Computed values

1. 180° polarization domain wall on the (010) plane of orthorhombic Hf₀.₅Zr₀.₅O₂ (space group No. 29, Pca2_1), with the tetragonal pattern reversed and the polar layers shifted by half a cell, cations ordered in planes that alternate along c, at +2% biaxial strain across the polar axis: DFT-PBEsol (remark: not checked against measurements) change in polarization across the wall, with oxygen staying in its cation tetrahedron 93.8 μC/cm2